AgZn2AlTe4 [I-42m] | r2SCAN (remark: without LO-TO splitting) | highest-frequency Γ mode without LO–TO splitting: 311 cm⁻¹